DFT results

compound, system, method, remark, initial-state contribution to the Ga 1s binding energy shift from the average over Ga atoms in the defect-free film [eV], "initial-state contribution to the Ga 1s binding energy shift, referenced to the same atom with no defect present [eV]"
InGaZnO4 in the amorphous state, "Ga atom (bonded to 5 O; 3.94 Å from the defect) at an O vacancy holding one H (charge +1; as H on metal; the missing O was bonded to 1 Ga and 2 Zn; nearest metals Ga at 1.7 Å, Zn at 2.2 Å, Zn at 2.3 Å, Ga at 3.2 Å and Ga at 3.4 Å)", r2SCAN, "not checked against measurements; a learned potential made the glass; without the cell's charged background, about 0.2 eV higher per unit of positive charge; with the core hole its sign may differ", 0.17, -0.02